[r2SCAN] LaAgO3 (No. 221): cell volume per atom = 13 Å³/atom
[HSE06] C40 WAl2: cell volume per atom = 15 Å³/atom